Crystal, Functional, Remark, Electron barrier [eV], Hole barrier [eV]
Ni2Si–InAlP2(110) interface, r²SCAN with HSE06 band edges, this method failed a lab check: a barrier's change between two contacts on one III–V crystal; this method failed a lab check: a barrier's change between two nitrides or other such compounds on Si or Ge, 1.08, 1.15
Hf0.9P0.1O2.05/SiGe3, r²SCAN with hybrid band edges, a learned potential made the glass; this method failed its lab check, 2.547, 3.034
Mg0.8Ga0.2O1.1/Si, r²SCAN with hybrid band edges, a learned potential made the glass; this method failed its lab check, 0.791, 3.429
"Ni2Si–Si(100) interface, with segregated Y", r²SCAN with HSE06 band edges, this method failed its lab check, 0.40, 0.72